Relaxed structures from a DFT study of a Si vacancy near the interface of HfO2/SiO2 on Si(001)

They can include metastable forms and reference structures, such as a clean host or a free molecule. Learned potentials proposed many of the starting structures, and made any amorphous part.

A periodic cell (H8Hf66O260Si243, charge -2), relaxed in HSE06:
577
Lattice="10.8885 10.8885 0 -10.8885 10.8885 0 1.0762 -0.3654 37.9438" pbc="T T T"
O -8.04 13.61 0.138
O 2.851 13.608 0.134
O -2.571 8.106 0.187
O -2.573 18.995 0.192
Si -1.428 9.259 0.267
Si -6.862 14.73 0.296
Si 4.029 14.73 0.291
Si -1.429 20.147 0.269
Si 1.593 1.722 0.426
Si 2.002 7.048 0.38
Si -6.789 9.382 0.431
Si 4.099 9.381 0.429
Si 1.596 12.61 0.424
Si 2.002 17.936 0.38
Si -3.687 6.97 0.497
Si -3.689 17.858 0.502
Si -1.717 3.565 0.617
Si -3.389 12.676 0.59
Si 7.502 12.676 0.582
Si -1.718 14.453 0.625
Si 0.238 8.142 1.549
Si 0.238 19.029 1.55
Si -8.066 10.936 1.625
Si 2.824 10.935 1.623
Si 3.018 5.455 1.721
Si -5.257 8.185 1.746
Si 5.628 8.188 1.749
Si -2.411 10.893 1.72
Si 8.474 10.897 1.719
Si -5.225 13.661 1.667
Si 5.665 13.659 1.66
Si 3.023 16.341 1.719
Si -2.58 5.381 1.795
Si -2.585 16.269 1.803
Si 0.095 2.758 1.855
Si 0.099 13.643 1.855
Si -1.109 6.788 2.996
Si -9.369 9.53 3
Si 1.521 9.529 2.999
Si -6.628 12.261 2.985
Si 4.263 12.26 2.981
Si -1.109 17.677 2.998
Si -3.969 4.103 3.147
Si 1.55 4.154 3.071
Si -6.549 6.792 3.126
Si 4.333 6.796 3.128
Si -3.862 9.561 3.05
Si 7.024 9.566 3.05
Si 1.554 15.04 3.069
Si -1.115 1.29 3.192
Si -1.109 12.174 3.191
Si -3.973 14.993 3.16
Si -2.553 2.709 4.434
Si 0.203 5.487 4.443
Si -7.983 8.183 4.38
Si -2.491 8.155 4.372
Si 2.901 8.187 4.386
Si -5.266 10.908 4.383
Si 5.618 10.911 4.386
Si -7.972 13.624 4.379
Si -2.547 13.59 4.432
Si 2.921 13.62 4.378
Si 0.205 16.37 4.438
Si -2.494 19.048 4.37
Si -5.245 5.455 4.53
Si 5.633 5.463 4.537
Si -10.644 10.834 4.493
Si 0.25 10.83 4.495
Si -1.17 4.092 5.774
Si 4.241 4.076 5.801
Si -3.838 6.822 5.803
Si 1.557 6.843 5.782
Si 7.047 6.831 5.802
Si -6.614 9.536 5.756
Si -1.163 9.492 5.792
Si 4.273 9.538 5.764
Si -3.917 12.247 5.774
Si -9.297 12.257 5.785
Si 1.596 12.255 5.788
Si 6.966 12.254 5.776
Si -1.166 14.975 5.768
Si 4.25 14.963 5.794
Si 1.56 17.729 5.773
Si -1.165 20.385 5.79
Si 0.199 2.731 7.128
Si 2.899 5.47 7.133
Si -5.237 8.178 7.127
Si 5.647 8.184 7.136
Si -2.535 10.88 7.106
Si 8.343 10.886 7.104
Si -5.26 13.613 7.133
Si 0.202 13.611 7.127
Si 5.619 13.61 7.147
Si 2.908 16.352 7.119
Si -2.501 5.448 7.18
Si 0.194 8.16 7.167
Si -7.949 10.903 7.151
Si 2.938 10.9 7.165
Si -2.508 16.33 7.158
Si 0.194 19.044 7.152
Si -1.19 1.36 8.462
Si -3.906 4.076 8.503
Si 1.554 4.109 8.486
Si -6.612 6.807 8.482
Si 4.293 6.792 8.492
Si -9.333 9.527 8.485
Si -3.879 9.539 8.484
Si 1.553 9.529 8.507
Si 7.014 9.544 8.492
Si -6.589 12.261 8.511
Si -1.195 12.255 8.469
Si 4.292 12.261 8.539
Si -3.899 14.964 8.491
Si 1.557 15.005 8.47
Si -1.155 17.696 8.52
Si -1.148 6.816 8.556
Si 2.962 2.796 9.83
Si 2.939 8.166 9.848
Si -5.196 10.912 9.845
Si 0.145 10.878 9.828
Si 11.037 10.868 9.812
Si 2.917 13.668 9.846
Si -5.262 5.446 9.858
Si 0.223 5.449 9.892
Si 5.637 5.425 9.864
Si -7.957 8.178 9.852
Si -2.536 8.199 9.885
Si 8.341 8.162 9.861
Si 5.674 10.894 9.873
Si -2.563 13.586 9.854
Si 8.33 13.582 9.857
Si 0.202 16.325 9.854
Si 1.557 1.378 11.035
Si 1.51 12.28 11.101
Si -1.214 4.09 11.173
Si -3.926 6.829 11.21
Si 1.619 6.805 11.249
Si 7.035 6.751 11.206
Si -6.552 9.544 11.169
Si 4.334 9.505 11.2
Si 9.687 9.528 11.236
Si -1.243 15.025 11.151
Si 1.548 17.717 11.205
Si 4.384 4.019 11.289
Si -1.211 9.578 11.284
Si 7.009 12.221 11.297
Si -3.953 12.289 11.279
Si 4.287 14.996 11.268
Si 0.171 2.661 12.392
Si -7.931 10.986 12.379
Si 2.932 10.956 12.389
Si 0.097 13.595 12.423
Si -2.568 5.469 12.545
Si 3.045 5.469 12.6
Si 5.683 8.112 12.58
Si -5.231 8.2 12.622
Si 0.208 8.183 12.554
Si 5.647 13.607 12.647
Si -2.66 16.198 12.598
Si 2.933 16.418 12.595
Si 0.177 19.066 12.575
Si 8.313 10.804 12.705
Si -2.611 10.928 12.688
Si -5.032 13.755 12.766
Si 1.541 4.038 13.67
Si -9.249 9.619 13.688
Si 1.478 14.967 13.699
Si 1.614 9.622 13.754
Si -6.566 12.251 13.803
Si -1.267 17.678 13.793
Si -1.176 6.827 13.898
Si 4.242 12.187 13.915
Si 9.77 12.223 13.875
Si -6.671 6.945 14.037
Si -1.315 12.441 13.954
Si 6.99 15.018 13.993
Si 4.453 6.758 14.08
Si 6.97 9.379 14.133
Si -3.914 9.518 14.135
Si 2.656 2.497 14.995
Si 0.041 5.183 15.009
Si 2.581 13.427 15.029
Si -0.02 16.156 15.018
Si 0.557 0.223 15.096
Si -2.17 2.981 15.139
Si 0.438 11.168 15.141
Si 3.295 8.698 15.174
Si -7.655 8.816 15.189
Si 5.08 10.361 15.185
Si -5.845 10.452 15.174
Si -5.051 5.784 15.277
Si -2.429 14.221 15.252
O -3.72 15.262 15.348
Si 6.378 5.821 15.405
Si 8.072 7.604 15.402
Si -2.673 7.866 15.428
O 1.584 1.399 15.576
O -1.056 4.094 15.629
O 1.497 12.333 15.576
O -3.843 6.777 15.741
O -1.105 15.099 15.693
H 0.81 5.815 16.104
H 0.773 16.807 16.09
O 3.089 3.334 16.334
O 3.049 14.212 16.381
O 0.294 10.299 16.544
O 8.173 13.104 16.483
O -2.768 13.21 16.513
O 0.246 21.196 16.499
O 2.48 8.667 16.648
H 5.357 10.78 16.591
H -5.567 10.87 16.58
O 5.137 16.282 16.702
O 2.424 19.591 16.659
O 5.527 5.717 16.827
O -2 8.103 16.93
O -2.183 18.774 16.948
Si 1.279 9.395 17.477
Si 1.207 20.315 17.47
Si 2.639 3.468 17.871
Si 2.599 14.277 17.924
O 6.496 14.441 17.927
O 1.106 4.047 18.03
O -0.842 5.948 17.988
Si -3.031 13.649 18.034
Si 7.89 13.622 17.979
O -0.812 16.815 18.049
Si 5.403 4.797 18.133
O -4.414 14.483 18.107
O 1.086 14.88 18.082
Si 5.326 15.537 18.103
O 0.209 19.229 18.147
Si -1.1 7.537 18.157
O 0.327 8.289 18.183
Si -1.174 18.384 18.16
O -1.634 3.497 18.459
O 3.858 4.382 18.472
O -1.648 14.373 18.542
O 2.716 2.018 18.58
Si -0.358 4.522 18.6
O -8.995 10.354 18.623
O 2.677 12.801 18.557
O 3.841 15.093 18.61
O 1.963 10.275 18.661
Si -0.363 15.384 18.656
O -3.379 12.371 18.941
O 7.515 12.402 18.952
O -4.953 5.58 19.289
O 5.926 5.679 19.392
Si -8.826 11.732 19.457
Si 2.063 11.657 19.49
O -1.856 7.775 19.614
O -1.898 18.638 19.637
O 0.572 1.365 19.872
O 0.564 12.167 19.883
O -4.21 10.085 19.976
O 6.7 10.091 19.976
O -0.156 4.734 20.187
Si -3.343 11.447 20.24
Si 7.564 11.454 20.238
O -0.137 15.611 20.238
O -1.757 11.146 20.484
O 9.156 11.164 20.455
Si -4.506 5.195 20.794
O -7.968 11.513 20.813
O 2.925 11.491 20.848
Si -4.507 16.096 20.86
Si -0.471 1.068 21.038
O -3.062 4.55 21.086
Si -0.486 11.931 21.055
O -3.064 15.444 21.13
Si -1.682 8.002 21.206
Si -1.691 18.881 21.224
Hf -4.881 8.801 21.281
Hf 6.018 8.803 21.281
O 5.281 15.062 21.442
O -4.514 6.665 21.503
O -5.607 15.051 21.468
O 6.372 6.667 21.592
O -0.527 8.956 21.629
O -3.823 12.121 21.623
O 7.09 12.116 21.628
O -0.537 19.847 21.624
O 3.263 5.783 21.681
O 3.253 16.668 21.675
Hf -1.159 4.489 21.792
Hf -1.162 15.368 21.824
O -0.846 2.434 21.906
O -6.727 8.248 21.887
O 4.176 8.249 21.916
O -0.844 13.31 21.91
O -3.032 8.561 22.029
O -1.563 6.587 22.057
O 7.856 8.567 22.051
O -1.562 17.477 22.09
O 1.568 18.618 22.147
O 2.838 3.179 22.166
Si 3.886 4.388 22.206
O 1.576 7.73 22.153
O 2.849 14.06 22.173
Si 3.889 15.277 22.195
O 0.203 0.308 22.307
O 0.185 11.185 22.334
Si 3.032 7.21 22.384
Si 3.025 18.098 22.373
O -5.455 10.263 22.567
O 5.449 10.257 22.57
Hf -7.77 11.949 22.721
Hf 3.127 11.945 22.752
O 0.392 4.826 23.144
Hf 0.711 9.256 23.128
Hf 0.708 20.147 23.118
O 0.391 15.712 23.165
Hf -3.306 6.643 23.311
O -8.279 9.991 23.266
O 2.611 9.983 23.283
Hf -3.302 17.535 23.355
Hf -4.311 11.755 23.505
Hf 6.588 11.753 23.509
O -6.017 12.821 23.555
O 4.889 12.826 23.56
O 1.597 1.841 23.724
O 1.593 12.73 23.728
O -4.415 5.022 23.83
O -4.415 15.904 23.85
Hf -0.443 1.566 23.931
O 3.841 4.608 23.862
O -2.031 4.884 23.944
Hf -0.446 12.451 23.946
O 3.845 15.504 23.852
O -5.002 7.619 24.047
O -2.478 12.887 24.007
O 8.414 12.886 24.004
O -2.03 15.777 23.977
O 3.353 18.119 24.046
O 3.354 7.222 24.056
O 5.889 7.618 24.101
Hf -6.436 9.216 24.119
Hf 4.463 9.205 24.123
Hf 1.841 3.849 24.177
Hf 1.848 14.737 24.181
Hf -0.463 6.053 24.72
O 0.579 7.848 24.66
O -0.242 10.63 24.734
O 10.643 10.634 24.72
Hf -0.457 16.945 24.737
O 0.588 18.74 24.657
O -2.161 7.455 24.776
O -2.146 18.357 24.805
O -4.66 10.172 24.884
O 6.229 10.176 24.892
Hf 5.045 5.926 25.008
Hf -3.385 14.508 25.027
Hf 7.508 14.513 25.012
Hf 5.048 16.824 24.99
O -7.168 11.22 25.087
O 3.719 11.234 25.081
O 0.116 3.077 25.255
O 0.121 13.965 25.265
O 1.373 5.501 25.456
O -4.323 12.583 25.513
O 6.576 12.585 25.518
O 1.381 16.39 25.464
Hf -6.361 13.084 25.689
Hf 4.54 13.088 25.696
O 2.711 3.024 25.896
O 2.719 13.912 25.898
O 5.591 14.912 25.936
Hf 2.159 7.333 26.012
O -7.173 8.787 26.026
O 3.71 8.79 26.026
O -5.306 14.903 25.954
Hf 2.165 18.223 26.01
O -4.19 6.289 26.334
O 6.706 6.276 26.346
O 3.752 6.04 26.518
O -2.275 9.782 26.516
O 8.619 9.786 26.527
O 3.76 16.928 26.51
O -1.101 6.016 26.6
O -1.092 16.901 26.618
Hf -4.055 10.663 26.742
Hf 6.837 10.664 26.748
Hf -2.583 7.595 26.774
Hf 8.307 7.595 26.795
Hf -0.354 10.442 26.787
Hf 10.539 10.449 26.78
O 1.465 0.788 26.858
O -2.899 3.771 26.91
O 1.286 9.136 26.875
Hf -7.859 10.483 26.916
Hf 3.028 10.486 26.912
O 1.462 11.675 26.862
O -2.901 14.652 26.924
O 1.286 20.024 26.874
O -0.952 1.473 27.047
O -0.956 12.356 27.048
Hf 0.942 2.726 27.158
Hf 0.941 13.612 27.162
O -6.197 11.818 27.352
O 4.698 11.811 27.35
O 6.509 8.847 27.564
O -4.385 8.851 27.561
Hf -4.376 4.934 27.895
Hf -4.374 15.818 27.912
O -0.91 7.95 28.016
O -0.914 18.834 28.034
O 1.942 6.916 28.069
O 1.951 17.808 28.068
O -0.499 3.931 28.199
O -3.628 12.043 28.177
O 7.263 12.047 28.179
O -0.499 14.811 28.208
O 2.242 3.802 28.322
O 2.241 14.69 28.323
Hf -2.012 13.395 28.386
Hf 8.876 13.404 28.38
Hf 3.383 5.483 28.501
O -2.859 6.188 28.544
O -5.982 14.599 28.5
O 4.91 14.593 28.477
Hf 3.384 16.371 28.495
O -2.858 17.07 28.561
Hf -0.927 5.875 28.741
O -5.668 6.419 28.847
Hf -0.926 16.755 28.754
O 5.218 6.421 28.852
O -8.11 9.729 28.882
O 2.779 9.731 28.879
O -0.263 10.341 28.869
O 10.629 10.343 28.862
Hf 0.835 8.524 28.977
Hf 0.835 19.411 28.977
Hf -5.295 12.783 29.203
Hf 5.595 12.786 29.2
O 0.923 1.883 29.359
Hf -5.12 8.356 29.39
Hf 5.766 8.358 29.392
O 0.923 12.769 29.363
O -3.588 14.36 29.417
O 7.3 14.368 29.409
O -5.482 10.508 29.655
O 5.406 10.509 29.655
O -7.161 12.412 29.9
O 3.729 12.415 29.897
O 0.177 6.95 30.108
O 0.188 17.831 30.112
Hf 2.356 2.987 30.204
Hf 2.356 13.875 30.205
O -1.619 12.766 30.273
O 9.269 12.77 30.265
O 2.887 5.122 30.381
O -3.511 8.234 30.375
O 7.376 8.232 30.375
O 2.897 16.007 30.377
Hf -7.277 10.385 30.531
Hf 3.61 10.387 30.53
Hf 0.006 11.384 30.585
Hf 10.893 11.385 30.579
O -1.342 4.654 30.759
O -1.343 15.541 30.765
O -6.466 8.504 30.901
O 4.419 8.505 30.902
O 0.904 9.368 30.884
O 0.898 20.256 30.883
O -5.033 13.387 31.249
O 5.854 13.394 31.244
Hf -2.959 14.136 31.407
Hf 7.93 14.14 31.4
O 1.941 0.854 31.604
O 1.944 11.745 31.604
O 1.066 3.693 31.669
O 1.067 14.585 31.669
Si -3.17 8.417 31.941
Si 7.718 8.416 31.941
Si -0.302 4.502 31.975
Si -0.302 15.391 31.98
O 3.515 3.4 32.06
O -3.814 4.931 32.088
Hf 0.277 7.873 32.144
O 3.514 14.287 32.061
O -3.816 15.817 32.092
Hf 0.277 18.761 32.145
O -1.712 7.851 32.187
O -1.712 18.739 32.185
O 2.404 7.223 32.259
O -3.414 9.959 32.329
O 7.473 9.959 32.326
O -1.005 10.993 32.28
O 9.882 10.996 32.273
O 2.405 18.112 32.258
Hf 2.521 5.197 32.465
Si -6.06 13.491 32.516
Si 4.83 13.493 32.513
Hf 2.522 16.086 32.464
O 0.36 5.821 32.613
O -3.067 12.601 32.634
O 7.819 12.602 32.625
O 0.359 16.71 32.618
O -7.682 9.848 32.7
O 3.208 9.849 32.702
O -4.373 7.597 32.757
O 6.517 7.596 32.758
O 4.738 5.965 32.95
Si -2.47 11.143 32.935
Si 8.416 11.146 32.928
O -6.646 12.011 32.87
O 4.248 12.012 32.867
O 4.738 16.853 32.947
Hf -6.827 7.965 32.965
Hf 4.06 7.965 32.967
Si -8.154 11.368 32.996
Si 2.738 11.37 32.996
O -1.108 3.599 33.087
Si -4.503 5.949 33.099
Si 6.385 5.948 33.102
O -1.106 14.487 33.092
O 0.289 8.72 33.932
O -5.462 14.194 33.856
O 5.428 14.196 33.853
O 0.288 19.609 33.933
O 1.914 0.784 34.312
O 1.916 11.676 34.311
O 2.448 5.222 34.421
O 2.451 16.111 34.419
O -3.698 5.846 34.51
O 8.268 10.966 34.548
O -3.699 16.735 34.513
O -2.621 10.963 34.555
Si -0.899 3.44 34.75
O 3.42 7.633 34.817
Si -0.899 14.328 34.755
O 3.422 18.521 34.816
O 0.624 2.883 35.088
O 0.625 13.773 35.092
O -1.629 7.46 35.242
O -1.629 18.347 35.244
O 3.484 2.521 35.33
O -1.26 4.911 35.296
O -2.093 13.393 35.262
O 3.485 13.412 35.327
O 8.794 13.396 35.258
O -1.261 15.798 35.301
Si 2.448 6.47 35.446
Si -0.139 8.141 35.369
Si -5.781 13.673 35.387
Si 5.109 13.675 35.384
Si 2.45 17.359 35.445
Si -0.138 19.028 35.37
Si 1.954 1.945 35.458
Si -2.407 6.061 35.487
O -4.686 12.455 35.514
O 6.202 12.456 35.511
Si 1.956 12.835 35.457
Si -2.407 16.95 35.49
Si -3.074 12.133 35.574
Si 7.814 12.134 35.569
O 0.939 6.991 35.715
O 0.941 17.879 35.713
O -0.087 9.214 36.61
O -5.459 14.673 36.63
O 5.432 14.675 36.626
O -0.088 20.101 36.612
O 1.867 1.247 36.91
O 2.864 5.905 36.906
O 1.87 12.134 36.908
O 2.865 16.794 36.906
O -3.035 6.001 36.976
O -3.036 16.89 36.98
O -2.742 11.681 37.072
O 8.149 11.68 37.066
H -0.171 3.61 37.222
H -5.071 9.588 37.16
H 5.818 9.587 37.158
H -0.177 14.5 37.228
O -6.798 7.888 37.893
O 4.091 7.887 37.891
